Computed values

DFT-r2SCAN predicts that Sn substituting for Al at the Σ5 (310)[001] symmetric tilt grain boundary in NiAl with the CsCl structure (one impurity atom per 0.78 nm²) (remark: not checked against measurements) has a min E_seg vs. substitutional solute in bulk NiAl (E_seg < 0: segregation favored) of -0.89 eV.